Calculated properties

We ran DD-PBE0 on K2YO6I [Fm-3m, No. 225] and found that its calculated smallest direct gap is 5.687 eV. We ran DD-RSH-CAM on Ag2CaCl4 [C2/m, No. 12] and found that its calculated smallest direct gap is 5.754 eV. When K2PtS2 [Immm, No. 71] (+3% biaxial strain in the (010) plane) is calculated with M06, the calculated smallest direct gap is 3.981 eV. When SnCd4Se5 [I-4, No. 82] is calculated with HSE06, the calculated smallest direct gap is 2.095 eV.